- Hf2InN2 (space group P2/m, monoclinic): PET-OMat-S (machine-learned potential) (remark: doubtful: it includes the strain energy of another functional's geometry) excess enthalpy over a mechanical mixture of R-3m In3N2 and R-3m Hf3N2 -206.1 meV per atom
- Hf5InN4 (space group Pm, monoclinic): PET-OMat-S (machine-learned potential) (remark: doubtful: it includes the strain energy of another functional's geometry) excess enthalpy over a mechanical mixture of R-3m In3N2 and R-3m Hf3N2 -84.59 meV per atom